First-principles data

Calculations on InWO₃ in Pm-3m, no. 221 with r²SCAN yield a heat of formation of -1.67 eV atom⁻¹.
Calculations on CdMgZn₂O₄ in Amm2, no. 38 with MACE-MPA-0+D3(BJ) (machine-learned potential) yield a vt (polycrystal) of 2.172 km/s and an elastic Debye temperature θD of 305.6 K.
With GGA-PBE, we obtain for H substituting for N (next to 2 Nb and 4 Ti) in Ti2NbVN4 in Pmmm (12.5% H) an electronic density of states near the Fermi level (within about 0.4 eV) of 0.566 states/eV per atom.
With DFT-LDA, we obtain for Cd₃F₂Br₄ in I4/mmm, no. 139 (remark: without LO-TO splitting) a highest phonon wavenumber at q = 0 (without LO–TO splitting) of 546 cm^-1.
With GLLB-SC, we obtain for a 2D slab of PbCdTe₂ in R3m, no. 160 (1 layer thick) a calculated band gap of 1.82 eV.
With GGA-PBE, we obtain for neutral interstitial Co in Co₂NiSi₆ in P-3m1, no. 164 (36-atom supercell, referenced to the pure elements) a ΔEf of -0.01 eV.
With HSE03, we obtain for ScNbP₂Br₂ in Pm, no. 6 a calculated band gap of 1.02 eV.
With HSE06@PBE, we obtain for the tetragonal hafnium dioxide(100) surface (slab thickness = 5.3 Å) a calculated band gap of 4.20 eV. Experimentally, bulk HfO2 (monoclinic, P21/c) has a band gap of 5.7 eV.
With HSE06@PBE, we obtain for a (010)-oriented film of InGaAlAs₃ (~10 Å thick ({100} of the parent tetragonal lattice)) a calculated band gap of 1.43 eV.
With GGA-PBEsol, we obtain for Ge substituting for In (site 2 of 2) in a sheet of InGa₂Se₃ (Ge doping level: 25%) (remark: doubtful) an E_vac − EF of 4.09 eV.
Calculations on ordered CdS₀.₂Te₀.₈ in Cm, no. 8 with GGA-PBE yield an a-axis length of 7.944 Å, a b-axis length of 4.586 Å and a cell length c of 18.90 Å.
With HSE, we obtain for a neutral Pt vacancy (next to 6 S) in a sheet of Pt4SeS7 (36-atom cell) (remark: doubtful) an electron affinity of 6.14 eV.